Simulation summary

RPBE-D3//r2SCAN+rVV10 run on OH/α-cristobalite SiO2(101), single-silanol density 4.9 nm⁻², coverage 0.61 per nm², intact (remark: the same calculation in r2SCAN+rVV10 missed its lab check) finished: adsorption energy E_ads (negative = exothermic) = -0.43 eV
PBE0-D3(BJ)/SMD//B3LYP-D4 run on the aqueous cleavage of the Si-Ge bond of SiH2F-GeH3 (a cluster model of SiGe) by HF, 3 further explicit waters, etchant at 1 mol/L, associative path (remark: this method missed its lab check) finished: Gibbs free energy of the reactant complex relative to the separated reactants at 25 °C = 26.4 kJ/mol, Gibbs free energy of the first transition state (Si-F bond formation and H transfer) relative to the separated reactants at 25 °C = 31.8 kJ/mol, Gibbs energy change from the separated reactants to the first intermediate (adduct) at 25 °C = 27.6 kJ/mol, Gibbs energy at 25 °C of the second transition state, where the silicon–germanium bond breaks, referenced to infinitely separated reactants = 71.7 kJ/mol, G(INT2) − G(separated reactants) at 25 °C (bond broken, new group on the center) = 57.3 kJ/mol, ΔG(separated reactants → TS3) at 25 °C with 2 H transfers in TS3 = 64.0 kJ/mol
ωB97X-D3(BJ) run on transition state of the gas-phase ligand metathesis of NbF5 with AlH3 yielding NbHF4 and AlH2F, singlet path, step 2 of 2 finished: unsigned imaginary frequency νi = 227 cm^-1, Nb–Al distance for the extra bond between the two reactants = 2.94 Å, Mayer bond order (MBO) of the additional Nb–Al bond linking the reactants = 0.16, F–Al distance for the extra bond between the two reactants = 2.31 Å, Mayer bond order (MBO) of the additional F–Al bond linking the reactants = 0.19, sum of Hirshfeld atomic charges Σq over the fragment from reactant 1 = -0.03 e
r2SCAN run on β-Ga2O3 (C2/m), defect pair of carbon replacing oxygen and a native gallium interstitial, charge +1, at a 3-fold site of O and a 4-fold site of Ga, C1 but nearly Cs symmetry, atom: the defect's C, with 4 Ga as neighbours finished: highest local vibrational mode (LVM) frequency with only this atom allowed to move = 892 cm^-1, Einstein-oscillator wavenumber ν̃_E for one atom vibrating along its second-stiffest axis in an otherwise rigid lattice = 724 cm^-1, single-atom vibrational frequency in the softest direction with all other atoms frozen = 703 cm^-1
RPBE//r2SCAN+rVV10 run on otherwise hydrogen-terminated 4H-SiC(0001) surface with steps one bilayer high, reaction NH3(g) → NH2* + H* (dissociative adsorption; NH2 goes to the Si atom and H to the C atom) at an atom of a step's edge and a top atom bonded to it (bare C and bare Si), 2.62 nm² cell (remark: r2SCAN+rVV10 missed its lab check on barriers) finished: energy barrier measured from the adsorbed state = 0.69 eV, ΔE‡ measured from the infinitely separated reactants = -0.51 eV, reverse reaction barrier = 2.32 eV
r2SCAN+rVV10 run on free-standing (110) film of 8 cation layers cut from zinc blende (F-43m) ZnO, indexed on a 4.5 × 4.5 × 4.5 Å cell, bare (remark: not checked against measurements) finished: effective coordination number in cation layer 1 from the surface, averaged over both faces = 2.9, effective coordination number in cation layer 2 from the surface, averaged over both faces = 4.0, effective coordination number in cation layer 3 from the surface, averaged over both faces = 4.0, effective coordination number in cation layer 4 from the surface, averaged over both faces = 4.0
HISS run on interstitial O in amorphous In-Ga-Zn oxide (In:Ga:Zn = 5:1:6), at a site where it rests at charge 0 as a peroxide ion, with O bonded to Zn at 2.00 Å, In at 2.18 Å, and O bonded to Zn at 2.05 Å, In at 2.20 Å, In at 2.34 Å, Fermi level at the conduction band minimum, against ½O2 (remark: a learned potential made the glass; not checked against measurements, and a related check on crystals missed; a single hole may be bound too weakly; one site in one model; includes a lasting rearrangement of the glass) finished: defect formation energy E^f[X^q] for q = -1 = 0.05 eV
PBE0-D3(BJ)//ωB97X-D3(BJ) run on the gas-phase dissociative ionization e⁻ + BFCl2 → BCl2⁺ + F + 2 e⁻ (remark: not checked against measurements) finished: thermodynamic threshold (T = 0 K) = 14.35 eV